Calculated properties

With PET-OMAD-S (machine-learned potential), we obtain for Na2InYI6 (R3) (remark: without LO-TO splitting) a top optical phonon of 159 cm-1. With DFT-r2SCAN, we obtain for BaPb2SnTe4 (P2/m) (remark: without LO-TO splitting) a top optical phonon of 116 cm-1. As measured, Ga2O3 (β, C2/m) at ambient pressure has a highest zone-centre phonon of 766.7 cm⁻¹ (298 K, Ag(10), highest Raman-active mode). Calculations on gallium oxide (Ga2O3) (#206) (6 GPa) with DFT-PBEsol (remark: without LO-TO splitting) yield a top optical phonon of 722 cm-1. With DFT-PBEsol, we obtain for intermetallic HfNb2 (#187) (remark: without LO-TO splitting) a top optical phonon of 194 cm-1. With DFT-PBEsol, we obtain for Ca4AsSeSCl (I-4m2) (-0.5% uniaxial strain along [100]) (remark: without LO-TO splitting) a top optical phonon of 226 cm-1. Calculations on ZrSn2S5Se (P3m1) with MACE-MPA-0+D3(BJ) (machine-learned potential) (remark: without LO-TO splitting) yield a top optical phonon of 346 cm-1. With PET-MAD-S 1.6 (machine-learned potential), we obtain for beryllium mercury lead arsenide (BeHgPb2As4) (#121) (cell parameters taken from BeHgSn2As4) (remark: without LO-TO splitting) a top optical phonon of 528 cm-1. With DFT-PBEsol, we obtain for AgTaCl6 (R-3) (at 0.5 GPa) (remark: without LO-TO splitting) a top optical phonon of 375 cm-1. Calculations on BaMg3O4 (Cmmm) with DFT (LDA) (remark: without LO-TO splitting) yield a top optical phonon of 592 cm-1. Calculations on SrMgZnAl2 (I-4m2) with DFT-PBEsol (remark: without LO-TO splitting) yield a top optical phonon of 325 cm-1. With DFT-PBEsol, we obtain for intermetallic Y2PdAg (#123) (remark: without LO-TO splitting) a top optical phonon of 174 cm-1. With rigid-ion Morse (force field), we obtain for magnesium tin oxide (MgSnO3) (#11) (remark: without LO-TO splitting) a top optical phonon of 779 cm-1. With SG4, we obtain for CaCdOTe (#186) (remark: without LO-TO splitting) a top optical phonon of 508 cm-1. With DFT-PBEsol, we obtain for Mg2CdZnO4 (R-3m) (at 10 GPa) (remark: without LO-TO splitting) a top optical phonon of 639 cm-1. Calculations on WAl5 (R32) with DFT-PBEsol (remark: without LO-TO splitting) yield a top optical phonon of 405 cm-1. Calculations on hafnium tin oxide (HfSn2O6) (#8) with DFT-r2SCAN (remark: without LO-TO splitting) yield a top optical phonon of 766 cm-1.